First-principles data

At the SevenNet-0+D3(BJ) (machine-learned potential) level, a (1 1 0)-oriented surface of monoclinic Sr2P2O7 [C2/m] (slab thickness = 5.7 Å) shows an E_surf of 0.82 J/m². According to r2SCAN+rVV10, a (1 0 0)-oriented surface of tetragonal Ru3CoAl4 [I4/mmm] (slab thickness = 6.2 Å) has a net magnetic moment μ of 0.20 μ_B/atom. According to MS-PBEl, a (11-20)-oriented surface of rhombohedral LuSF [R-3m] (slab thickness = 7.8 Å) has a computed smallest direct gap of 3.142 eV. According to DFT (PBEsol), the point defect Cl_C (site 3 of 4) in rhombohedral Ta5Nb2C7 [R-3m] (doped with 14.3% chlorine) has an electronic DOS in a window of about ±0.4 eV centered on the Fermi energy of 0.323 states/eV per atom. According to PET-OMat-S (machine-learned potential), the point defect Ru_Co in cubic FeCoNiAl [F-43m] (on 1 of 8 sublattice sites) has a substitution energy E_sub of 0.05 eV. According to HSE06 hybrid DFT, a (0001) film of TiGe2 (about 11 Å thick) has a WF of 4.04 eV. At the r2SCAN meta-GGA level, a (0 0 1)-oriented surface of tetragonal ordered Hf0.4Zr0.6N [I4/mmm] (slab thickness = 11.3 Å) (remark: doubtful) shows a WF of 2.23 eV. At the DFT (PBEsol) level, a (1 0 1)-oriented surface of tetragonal BaScP [P4/nmm] (slab thickness = 7.8 Å) shows an electronic DOS in a window of about ±0.2 eV centered on the Fermi energy of 1.413 states/eV per atom. According to r2SCAN+rVV10, orthorhombic Ca2NiCuSn4 [Amm2] has an atomic volume of 23.1 Å³ per atom. At the r2SCAN meta-GGA level, Ge substituting for Sb (5-fold site) in Ca2Rh4InSb3 [C222] (1 in 9) shows a length of lattice vector a of 6.149 angstrom, a b-axis length of 6.147 angstrom, a length of lattice vector c of 10.97 angstrom, a ⟨d_NN⟩ (dopant site, 5-fold coordination) of 2.480 angstrom and a per-atom volume change ΔV/V_0 of -1.328 %. At the HSE12 level, the (11-20) surface of Ga3N2P [P3m1] (8.5 Å film) shows a computed electronic band gap of 1.55 eV. According to r2SCAN+SOC, tetragonal La2Rh2Pd [P4/mbm] has a computed electronic band gap of 0.00 eV.